First-principles data

LiCr3O8 [Pnnm, #58] (+2% axial strain along [001] at fixed cross-section) was studied in DFT (r2SCAN) (remark: not the ground state), where its largest on-site spin moment equals 2.313 μ_B, its strain-induced change in total energy equals 2.937 meV atom⁻¹ and its uniaxial stress σ (positive in tension) equals 4.023 GPa.

Within DFT (r2SCAN), Cs2Ni3CrF12 [R-3m] is found to have a largest on-site spin moment of 2.830 μ_B.

Within DFT (PBEsol), NaCoCl3 [Cmcm, #63] is found to have a largest on-site spin moment of 2.464 μ_B.

Within DFT (r2SCAN), Cs2MnCo2O4 [Cc, #9] is found to have a largest on-site spin moment of 4.380 μ_B.

RbMnPbF7 [Cmcm, #63] was studied in PBE+U, where its largest on-site spin moment equals 4.620 μ_B.

Within DFT (PBEsol), SrFe2P4O14 [P-1, #2] (remark: not the ground state) is found to have a largest on-site spin moment of 4.075 μ_B.

Within DFT (r2SCAN), Gd2O3 [P-3m1] (on the lattice of La2O3) is found to have a largest on-site spin moment of 6.760 μ_B.

Cs2FeGaS4 [C2, #5] was studied in WC, where its largest on-site spin moment equals 3.517 μ_B.